Calculated properties

An H atom (neighbours In at 1.88 Å (which has 4 O), In at 1.92 Å (4 O); nearest O at 2.74 and 2.82 Å) at an O vacancy holding one H (charge +1; as H on metal; the missing O was bonded to 2 In and 1 Ga; nearest metals In at 2.0 Å, In at 2.2 Å, Ga at 2.9 Å, Ga at 3.1 Å and Zn at 3.2 Å) in underdense amorphous InGaZnO4 of density 5.53 g/cm³ was studied in HSE06 on r2SCAN geometries (remark: such values missed their lab check, which had only other elements; a learned potential made the glass), where its quadrupolar coupling C_Q(²H) equals 0.050 MHz and its quadrupolar asymmetry parameter η_Q equals 0.43.